1. InGaZnO4 (amorphous, low density, 5.24 g/cm³), Ga atom (bonded to 4 O; 3.08 Å from the defect) at an O vacancy holding one H (charge +1; as H on metal; the missing O was bonded to 1 In and 2 Zn; nearest metals Zn at 1.8 Å, In at 2.2 Å, Zn at 2.9 Å, Ga at 3.1 Å and Ga at 3.2 Å): r2SCAN (remark: such values missed their lab check; a learned potential made the glass) ⁷¹Ga NMR quadrupolar coupling parameter C_Q 13.2 MHz, quadrupolar asymmetry parameter ηQ 0.85
2. Sb-doped m-ZrO2 (P21/c), 6.25 cat% Sb, with 1.56% compensating O vacancies, fully relaxed, single Zr30Sb2O63 SQS: HSE06 on r2SCAN+rVV10 geometries (remark: not checked against measurements) highest occupied state relative to that of the ferroelectric Pca2_1 phase (anion alignment) 0.06 eV, lowest unoccupied level relative to that of the polar Pca21 phase, aligned at the anions -0.18 eV
3. a free-standing (110) film of 10 cation layers cut from monoclinic (P21/c) ZrO2, bare: r2SCAN+rVV10 (remark: not checked against measurements; the k-mesh can miss a band edge) electron affinity from the bulk CBM, averaged over both surfaces 1.96 eV
4. gas-phase reaction Si(CH3)3(NHSi(CH3)3) + cyclo[NHSiH2NHSiH2] → Si(CH3)3(NHSiH2NHSiH2NHSi(CH3)3), second reactant: a molecular model of a silazane ring of two Si; surface modeled: silicon nitride: transition-state theory with Eckart tunneling on ωB97M-V//ωB97X-D3(BJ) (remark: not checked against measurements; a structure keeps a stray imaginary mode) base-10 logarithm of the limiting high-pressure rate constant k∞ in cm³ molecule⁻¹ s⁻¹ at 100 °C -28.6, base-10 logarithm of the limiting high-pressure rate constant k∞ in cm³ molecule⁻¹ s⁻¹ at 200 °C -26.3, base-10 logarithm of the limiting high-pressure rate constant k∞ in cm³ molecule⁻¹ s⁻¹ at 300 °C -24.7, base-10 logarithm of the limiting high-pressure rate constant k∞ in cm³ molecule⁻¹ s⁻¹ at 400 °C -23.6
5. monoclinic HfO2 [P21/c], La on Hf's site next to a vacancy of O, charge +1, on the O site with 3 Hf at 2.04 to 2.14 Å, atom: Hf with 6 O at 2.02 to 2.15 Å, 2.3 Å from the defect: HSE06 ΔSCF on r2SCAN geometries (remark: such values missed their lab check, which had only other elements; the frozen core may make Hf's shifts 10 to 20% too large) EB(Hf 4f) − EB(Hf 4f, perfect crystal) 0.49 eV
6. NH2/NH-terminated amorphous Si3N4 (4.3 NH2/nm², 4.3 NH/nm²), bis(tert-butylimido)bis(dimethylamido)molybdenum adsorbed on a full inhibitor layer of acetic acid (bound by AcOH + NH2* → C2H3O2* + NH3; 4.3 per nm²), less one molecule per cell,, 10 Pa gas pressure, 1.16 nm² cell: transition-state theory on rev-vdW-DF2//r2SCAN+rVV10 (remark: not checked against measurements; one patch of a glass that a learned potential made; the slab has a lower form; with estimated vibrations) lg θeq for molecular adsorption at 250 °C, with no reactions considered -8.6
7. otherwise H-covered Si(001)-2×1, reaction SnH3* → SnH* + H2(g) (elimination from an adsorbed fragment; the group's H leaves with one of its own H atoms) at the two atoms of one dimer (Si-SnH3 and Si-H), 2.36 nm² cell: ωB97M-V//r2SCAN+rVV10 with a CCSD(T) cluster correction (remark: not checked against measurements; the surface rearranged as it relaxed) ΔE to the non-interacting products (reaction energy) 0.63 eV, pre-desorption reaction energy (to adsorbed products) 0.54 eV, product desorption energy 0.08 eV
8. the gas-phase dissociation GaCl2Br → GaClBr + Cl: B2GP-PLYP-D3(BJ)//ωB97X-D3(BJ) (remark: not checked against measurements) ΔE_diss(0 K) 4.05 eV